First-principles data

orthorhombic HfAu2Tl2Se4 in C222, non-spin-polarized / r²SCAN+rVV10 / mass per unit volume: 8.84 g/cc / E_coh: 3.92 eV atom⁻¹
cubic MoMnCsCl6 in F-43m / PBE / theoretical band gap: 0.92 eV
tetragonal TlMn2SbTe in I4mm / HSE06 / theoretical E_g^dir: 1.70 eV / mass per unit volume: 6.14 g/cc
tetragonal MoNaH5 in P4/nmm / PBE / total magnetic moment per atom: 0.00 Bohr magnetons per atom
hexagonal SnRh in P6_3/mmc / r2SCAN / total magnetic moment per atom: 0.00 Bohr magnetons per atom
marcasite-type iron diselenide in Pnnm / HSE06 / theoretical E_g^dir: 2.20 eV
cubic AgTlCs2F6 in Fm-3m / r2SCAN / V/N: 19.2 Å3/atom
tetragonal TlCdPd2 in P4/mmm / r2SCAN / V/N: 17.8 Å3/atom
ThSe2 in Pnma / r²SCAN+rVV10 / shear modulus μ: 33 GPa / Young modulus: 87 GPa
orthorhombic Rh3NbTi2As3 in Imm2 / r2SCAN / theoretical band gap: 0.00 eV
hexagonal Sn3Pt2 in P6_3/mmc / PBE / mass per unit volume: 11.10 g/cc / energy relative to competing phases: -3 meV atom⁻¹ / E_coh: 4.61 eV atom⁻¹ / D(E_F): 0.35 per eV per atom
ReB4 in P63/mmc / PBE / mass per unit volume: 9.44 g/cc / E_coh: 6.76 eV atom⁻¹ / D(E_F): 0.20 per eV per atom